Compound; Symmetry; Case; Functional; Result
trigonal NbWSe2Te2; P3m1, No. 156; neutral Se antisite on the W site (Se(W)), periodic cell with 24 atoms; rev-vdW-DF2; density of electronic states g(E) within roughly 0.4 eV on either side of the Fermi level 0.627 states/eV per atom
TaWS2Se2; P3m1; Sb substituting for Se (next to 3 W), 1 in 8; DFT (LDA); density of electronic states g(E) within roughly 0.4 eV on either side of the Fermi level 0.582 states/eV per atom
VSe2 (vanadium(IV) selenide); -; Br replacing Se (Br(Se)) in a sheet, doped with 12.5% bromine; DFT-PBE; "density of electronic states g(E) within roughly 0.4 eV on either side of the Fermi level 0.551 states/eV per atom; spin polarisation of the electronic states near the Fermi level -13.52 %; total spin magnetic moment of the cell 3.012 μB; highest spin moment of any atom 1.038 μB"
TaC; P63mc; neutral C vacancy (site 3 of 3), 36-atom cell; revPBE; density of electronic states g(E) within roughly 0.4 eV on either side of the Fermi level 0.426 states/eV per atom
trigonal Ti2HfCN2; P3m1, No. 156; -; LDA (VWN); density of electronic states g(E) within roughly 0.4 eV on either side of the Fermi level 0.353 states/eV per atom
AuAg3; P-6m2; -; DFT-PBE; density of electronic states g(E) within roughly 0.4 eV on either side of the Fermi level 0.296 states/eV per atom
C54 TiSi2; Fddd; under +2.4% of biaxial strain in the (001) plane; DFT (LDA); density of electronic states g(E) within roughly 0.4 eV on either side of the Fermi level 0.369 states/eV per atom
TiNbSi4; F222; -; DFT-PBEsol; density of electronic states g(E) within roughly 0.4 eV on either side of the Fermi level 0.286 states/eV per atom
trigonal ordered PbGe2.5Si2.5; P3m1, No. 156; Sb replacing Pb (Sb(Pb)) (site 2 of 2), substitution level 1/6; DFT-PBE; density of electronic states g(E) within roughly 0.4 eV on either side of the Fermi level 0.154 states/eV per atom
WTiMo2Te8; P3m1; -; rev-vdW-DF2; density of electronic states g(E) within roughly 0.4 eV on either side of the Fermi level 0.304 states/eV per atom
1T-rhodium ditelluride; P-3m1, No. 164; P replacing Te (P(Te)), substitution level 1/18; PBE+D3(BJ); density of electronic states g(E) within roughly 0.4 eV on either side of the Fermi level 0.525 states/eV per atom
hexagonal LaRu3Si2; P6/mmm, No. 191; Ga replacing Si (Ga(Si)), doped with 25% gallium; DFT-r2SCAN; density of electronic states g(E) within roughly 0.4 eV on either side of the Fermi level 0.841 states/eV per atom